Simulation summary

* gaseous GaMe(OtBu), name: (tert-butoxo)(methyl)gallium: binary-encounter-Bethe (BEB) theory on G0W0 levels//ωB97X-D3(BJ) (remark: not checked against measurements) electron collisional ionisation rate coefficient in a Maxwellian plasma with kT_e = 2 eV 6.3e-16 m³/s, electron collisional ionisation rate coefficient in a Maxwellian plasma with kT_e = 3 eV 4.4e-15 m³/s, electron collisional ionisation rate coefficient in a Maxwellian plasma with kT_e = 5 eV 2.7e-14 m³/s, electron collisional ionisation rate coefficient in a Maxwellian plasma with kT_e = 10 eV 1.4e-13 m³/s
* gaseous BMe2(OMe), name: methoxydimethylborane: binary-encounter-Bethe (BEB) theory on G0W0 levels//ωB97X-D3(BJ) (remark: not checked against measurements) electron collisional ionisation rate coefficient in a Maxwellian plasma with kT_e = 2 eV 1.7e-16 m³/s, electron collisional ionisation rate coefficient in a Maxwellian plasma with kT_e = 3 eV 1.8e-15 m³/s, electron collisional ionisation rate coefficient in a Maxwellian plasma with kT_e = 5 eV 1.4e-14 m³/s, electron collisional ionisation rate coefficient in a Maxwellian plasma with kT_e = 10 eV 8.2e-14 m³/s
* gaseous FeBr(CO)4, name: bromotetracarbonyliron: binary-encounter-Bethe (BEB) theory on G0W0 levels//ωB97X-D3(BJ) (remark: not checked against measurements) electron collisional ionisation rate coefficient in a Maxwellian plasma with kT_e = 2 eV 5.6e-16 m³/s, electron collisional ionisation rate coefficient in a Maxwellian plasma with kT_e = 3 eV 3.9e-15 m³/s, electron collisional ionisation rate coefficient in a Maxwellian plasma with kT_e = 5 eV 2.3e-14 m³/s, electron collisional ionisation rate coefficient in a Maxwellian plasma with kT_e = 10 eV 1.2e-13 m³/s
* gaseous Ni(CO)2(SMe2), name: dicarbonyl(dimethyl sulfide)nickel: binary-encounter-Bethe (BEB) theory on G0W0 levels//ωB97X-D3(BJ) (remark: not checked against measurements) electron collisional ionisation rate coefficient in a Maxwellian plasma with kT_e = 2 eV 9.5e-16 m³/s, electron collisional ionisation rate coefficient in a Maxwellian plasma with kT_e = 3 eV 5.3e-15 m³/s, electron collisional ionisation rate coefficient in a Maxwellian plasma with kT_e = 5 eV 2.8e-14 m³/s, electron collisional ionisation rate coefficient in a Maxwellian plasma with kT_e = 10 eV 1.4e-13 m³/s
* gaseous SnCl3(O2CH), name: trichloro(formato)tin: binary-encounter-Bethe (BEB) theory on G0W0 levels//ωB97X-D3(BJ) (remark: not checked against measurements) electron collisional ionisation rate coefficient in a Maxwellian plasma with kT_e = 2 eV 2.3e-16 m³/s, electron collisional ionisation rate coefficient in a Maxwellian plasma with kT_e = 3 eV 2.5e-15 m³/s, electron collisional ionisation rate coefficient in a Maxwellian plasma with kT_e = 5 eV 2e-14 m³/s, electron collisional ionisation rate coefficient in a Maxwellian plasma with kT_e = 10 eV 1.1e-13 m³/s
* gaseous CrO2H(NMe2), name: (dimethylamido)hydridodioxochromium: binary-encounter-Bethe (BEB) theory on Hartree-Fock orbitals with an ωB97M-V threshold (remark: not checked against measurements; its ionization threshold is unsure) electron collisional ionisation rate coefficient in a Maxwellian plasma with kT_e = 2 eV 1.4e-16 m³/s, electron collisional ionisation rate coefficient in a Maxwellian plasma with kT_e = 3 eV 1.4e-15 m³/s, electron collisional ionisation rate coefficient in a Maxwellian plasma with kT_e = 5 eV 1.1e-14 m³/s, electron collisional ionisation rate coefficient in a Maxwellian plasma with kT_e = 10 eV 7e-14 m³/s
* gaseous Ti(SiH3)4, name: tetrakis(silyl)titanium: binary-encounter-Bethe (BEB) theory on G0W0 levels//ωB97X-D3(BJ) (remark: not checked against measurements) electron collisional ionisation rate coefficient in a Maxwellian plasma with kT_e = 2 eV 9.5e-16 m³/s, electron collisional ionisation rate coefficient in a Maxwellian plasma with kT_e = 3 eV 7.1e-15 m³/s, electron collisional ionisation rate coefficient in a Maxwellian plasma with kT_e = 5 eV 4.3e-14 m³/s, electron collisional ionisation rate coefficient in a Maxwellian plasma with kT_e = 10 eV 2e-13 m³/s
* gaseous HfF, name: hafnium monofluoride: binary-encounter-Bethe (BEB) theory on G0W0 levels//ωB97X-D3(BJ) (remark: not checked against measurements) electron collisional ionisation rate coefficient in a Maxwellian plasma with kT_e = 2 eV 1.6e-15 m³/s, electron collisional ionisation rate coefficient in a Maxwellian plasma with kT_e = 3 eV 6.8e-15 m³/s, electron collisional ionisation rate coefficient in a Maxwellian plasma with kT_e = 5 eV 2.6e-14 m³/s, electron collisional ionisation rate coefficient in a Maxwellian plasma with kT_e = 10 eV 8.2e-14 m³/s